Computed values

[HISS] ScHfP2 in I41/amd, (110) surface, 3.7 Å film: computed bandgap energy = 0.0 eV
[r2SCAN-L] monoclinic ordered Al0.375In0.125Ga0.5P0.75Sb0.25 in Pm, No. 6 (remark: doubtful: the gap is so narrow that the bands may be crossed or inverted): computed bandgap energy = 0.1 eV
[HISS+SOC] rhombohedral ZrKTe2 in R3m, No. 160: computed bandgap energy = 0.0 eV
[HSE06] Sr2SnO2S2 in C2/m: computed bandgap energy = 3.5 eV
[HSE06+D3] Sn4Cd3HgSe8 in R3m: computed bandgap energy = 0.9 eV
[TASK] rhombohedral Ir4Sb3AsS4 in R3, No. 146: computed bandgap energy = 1.7 eV
[GAM] tetragonal Au3Hf2 in I4/mmm, No. 139: computed bandgap energy = 0.0 eV
[HSE06] monoclinic ordered Cd0.8Hg0.2S0.4Te0.4Se0.2 in Cm, No. 8: computed bandgap energy = 1.1 eV
[LDA] tetragonal CoZrHfSi2 in I-4m2, No. 119: computed bandgap energy = 0.0 eV
[BEEF-vdW] monoclinic MoV2BaO8 in C2/m, No. 12: computed bandgap energy = 0.0 eV
[HSE06] monoclinic ZrTl2Cl4Br2 in C2/m, No. 12: computed bandgap energy = 4.2 eV
[HSE06] rhombohedral Ni7Mo6 (10-11) surface in R-3m, No. 166, 4.0 Å thick layer: computed bandgap energy = 0.0 eV
[HSE06] cubic SnRa2 (1 1 1) surface in Fm-3m, No. 225, 19.6 Å thick layer: computed bandgap energy = 0.2 eV
[HSE06+D3] rhombohedral Ga2MgTe4 in R-3m, No. 166, freestanding sheet, number of layers: 2: computed bandgap energy = 0.8 eV
[HSE06] Zn5Co2La, slab model of the (010) surface, slab thickness of about 7 Å, indexed in the ordered cell, Zn atoms nearest the surface replaced with Ag: computed bandgap energy = 0.0 eV
[optB86b-vdW] monoclinic Mo3S2SeTe3 in Cm, No. 8, freestanding sheet, thickness 1 layer: computed bandgap energy = 1.3 eV
[r²SCAN] monoclinic Mo3Zr2Ge4 in P21/c, No. 14: computed bandgap energy = 0.0 eV
[HSE12+SOC] trigonal IrKS2 (11-20) surface in P-3m1, No. 164, 14.7 Å thick layer: computed bandgap energy = 1.8 eV
[LDA] triclinic Cu5Pt4Ge in P-1, No. 2: computed bandgap energy = 0.0 eV
[HSEsol] tetragonal MnTi2Zr (1 1 0) surface in P4/mmm, No. 123, 4.2 Å thick layer: computed bandgap energy = 0.0 eV
[HSE06] In2AuPd, slab model of the (110) surface, approx. thickness 12 Å, Ag instead of the outermost In: computed bandgap energy = 0.0 eV
[r2SCAN+rVV10] rhombohedral CaTiO3 (calcium titanate) in R-3, No. 148, (10-11) face, 4.4 Å thick layer: computed bandgap energy = 3.9 eV; vs lab value: bulk CaTiO3 (orthorhombic, Pnma): band gap = 3.6 eV
[PBEsol+DMFT] cubic CrW (1 1 0) surface in Pm-3m, No. 221, 4.2 Å thick layer: computed bandgap energy = 0.0 eV
[HSE06] monoclinic Al6P5Sb (1 0 0) surface in C2, No. 5, 11.8 Å thick layer: computed bandgap energy = 1.5 eV